Calculated properties

With GGA-PBEsol, we obtain for Zn2Be2Se3S (Cm) a volume of 19 Å³ per atom.
With HSE, we obtain for AlNiCo2NbTi (C2/m) a volume of 13 Å³ per atom.